First-principles data

Ba₃AgGa₄ (Pmmn, #59); r2SCAN; mean Bader charge (Ba): 1.18 e; mean Bader charge (Ag): -0.70 e; mean Bader charge (Ga): -0.71 e